Formula  Space group  System  Method  Remark  Result
RuFe₂Ni  P4/mmm  -  PET-OMat-S (machine-learned potential)  doubtful: it relaxed to a cell whose proportions differ from the given one's by over 8%  volume 12.4 Å³ per atom
AgCu₅Sn₂  Pmm2  substitutional In impurity at the Ag site, 1/4 substitution  DFT-PBEsol  doubtful  substitution energy 0.44 eV